DFT results

Q: What does r²SCAN+rVV10, against HSE06's band edges give for interstitial C in ReTe2 in P-1?
A: The defect's acceptor level, above the valence-band top is 0.55 eV and the defect's deepest level, from the nearer band edge is 0.32 eV.

Q: What does r²SCAN+U+rVV10 give for GaCrO3 in P21/m?
A: The calculated band gap is 2.82 eV.

Q: What does r²SCAN, against HSE06's band edges give for a Ca interstitial in Ba2Si5N8 in Pmn21?
A: The defect's donor level, below the conduction-band bottom is 0.29 eV and the defect's deepest level, from the nearer band edge is 1.13 eV.

Task: estimate the the study of a defect (r²SCAN, against HSE06's band edges, with one trapped carrier's self-interaction removed) result for interstitial Be in Zr3SnO8 in P-43m.
Answer: defect's formation energy in mid-gap, under the growth that favours it 0.52 eV and interstitial's formation energy in mid-gap, from its element -2.63 eV

Task: estimate the r²SCAN+rVV10 result for Rh2Zr4Te13 in C2/m.
Answer: exfoliation energy 20.5 meV/Å² and exfoliation energy without the dispersion term 4.89 meV/Å²

Q: What does DFT-r2SCAN give for a (100)-oriented surface of Zn2Ge3O8 in P4332 (remark: may be polar)?
A: The surface energy is 1.76 J/m2.

Task: estimate the r²SCAN+rVV10 result for TlHo5Te4 in I4/m.
Answer: density 8.93 g/cm³, energy above competing phases -5 meV/atom and states at Fermi level 0.36 per eV per atom

Task: estimate the DFT-HSE06 result for BaCu2S2 in I4/mmm.
Answer: calculated least direct gap 1.45 eV
In experiments on BaCu2S2 (α, Pnma), the band gap is 2.3 eV.

Q: What does r²SCAN+rVV10 give for a (010)-oriented surface of GeSeS in I212121?
A: The surface energy is 0.61 J/m2.

Q: What does DFT-HSE06 give for MgB4 in Pnma?
A: The energy of formation is -0.15 eV/atom.
As measured, it has a formation enthalpy of -25.1 kcal/mol (298 K, high-temperature equilibrium).

Q: What does DFT-r2SCAN give for a single iron impurity atom in FeHf15N8 in Imm2 (remark: with the Fe on N)?
A: The heat of solution of the dopant is 2.05 eV, the heat of solution of the dopant at saturation is 2.37 eV, the change of volume by one atom of the dopant is 13.1 Å³ and the binding energy of the dopant with a vacancy is -0.36 eV.

Q: What does r²SCAN+U give for CsCrV2O7 in P2/c (remark: the magnetic order is undecided)?
A: The largest atomic moment is 2.37 μB, the magnetisation is 0.24 T and the lead of parallel spins over the best other order is 0.0 meV per magnetic atom.